DFT-PBEsol predicts that AuAgCu2 (space group Pmmm, orthorhombic) has a mean density of states in a window of roughly ±0.4 eV centred on E_F of 0.275 states/eV per atom.

DFT (LDA) gives AgH4WNS4 (space group I-4) a theoretical maximum gap around the Fermi energy of 1.555 eV and a theoretical energy separation between the highest filled and lowest empty states of 1.555 eV.

EAM (force field) predicts that Fe3Pt4Ni2 (space group C2/m, monoclinic) has a Hill shear modulus of 36.30 GPa, a polycrystalline Young's modulus (Hill) of 102.1 GPa, a Voigt-Reuss-Hill Poisson ratio ν_VRH of 0.407, a v_L (polycrystal) of 3.820 km/s, a polycrystalline transverse sound velocity of 1.515 km/s and a θ_D^el of 220.7 K.

HSE06+D3 predicts that In2Se5 (space group Cc, monoclinic) has a mean nearest-neighbour (NN) distance of indium for a coordination number of 4 of 2.624 angstrom.

DD-r2SCANH predicts that a neutral arsenic antisite on the chromium site in CrAsTe (space group P213, cubic) (24-atom cell) has a theoretical energy separation between the highest filled and lowest empty states of 0.196 eV, a net spin magnetization integrated over the cell of 21 Bohr magnetons and a maximum spin magnetic moment on a single atom of 3.262 Bohr magnetons.

BEEF-vdW gives FeCo4(0001) surface (space group R-3m, rhombohedral) (4.0 Å film) a net magnetization of 2.0 μ_B/atom.

AM05 gives the (101) surface of Y5PtZn4 (space group P4/mmm) (13.8 Å film) (remark: doubtful: it includes the strain energy of another functional's geometry) a surface energy σ of 1.5 J/m2.

DFT (LDA) predicts that Cl substituting for Se (site 1 of 2) in CuSe2Br (space group P21/c) (1 in 16) has a theoretical maximum gap around the Fermi energy of 0.358 eV and a theoretical energy separation between the highest filled and lowest empty states of 0.000 eV.

BEEF-vdW gives CuInGa3 (space group P21/m) (remark: doubtful: it includes the strain energy of another functional's geometry) a ΔH_f of 0.0 eV per atom.

DFT-HSE06 predicts that the (10-10) surface of ScGaN2 (space group R-3m) (4.5 Å film) has a theoretical min. direct gap of 0.799 eV.

PBEsol+DMFT predicts that Cr3Fe(0001) surface (space group R-3m, rhombohedral) (4.8 Å film) has a theoretical energy gap of 0.0 eV.

WC predicts that the (11-20) surface of BaHfAu2Ga2 (space group P-6m2) (6.7 Å film) has a vacuum work function of 3.0 eV.